Simulation summary

Q: What does PBEsol, for one domain at 0 K give for Li3BiBrCl5 (space group P1, #1)?
A: The unsigned longitudinal piezoelectric modulus d in the c direction is 2.8 pC/N.

Q: What does PBEsol, for one domain at 0 K give for MgAlSiN3 (space group Cc, #9)?
A: The unsigned longitudinal piezoelectric modulus d in the c direction is 8.5 pC/N.

Q: What does r²SCAN, for one domain at 0 K give for Li2MgBr4 (space group Pc)?
A: The unsigned longitudinal piezoelectric modulus d in the c direction is 15.9 pC/N.

Q: What does r²SCAN, for one domain at 0 K give for Na4Al3Ge3O12Cl sodalite?
A: The unsigned longitudinal piezoelectric modulus d in the c direction is 0.0 pC/N.

Task: estimate the r²SCAN, for one domain at 0 K result for CsIO3 (space group R3m).
Answer: unsigned longitudinal piezoelectric modulus d in the c direction 14.1 pC/N

Task: estimate the PBEsol, for one domain at 0 K result for LiBF4 (space group Pmn21).
Answer: unsigned longitudinal piezoelectric modulus d in the c direction 4.3 pC/N

Q: What does r²SCAN, for one domain at 0 K give for Ba3Ti3O6(BO3)2 (space group P31m, #157)?
A: The unsigned longitudinal piezoelectric modulus d in the c direction is 47.3 pC/N.